V2CO in R-3m, No. 166, external pressure of 1.5 GPa / PBEsol / density of states at the Fermi level 0.511 states/eV per atom / average band velocity magnitude at EF 4.285 10⁵ m/s
CuSbS2O8 in Pm, No. 6 / PBEsol / formation energy from the elements -1.20 eV atom⁻¹
YTaO4 in Cmmm, on the lattice of ScTaO4 / HSE06 / calculated band-gap energy 4.16 eV [measured: unstrained YTaO4 (phase not stated): optical gap 5.0 eV (luminescence excitation spectrum)]
IrTe2 (iridium ditelluride) in P-3m1, No. 164 / LDA (VWN) / N(E) within ~0.2 eV of EF 0.577 states/eV per atom / average band velocity magnitude at EF 5.999 10⁵ m/s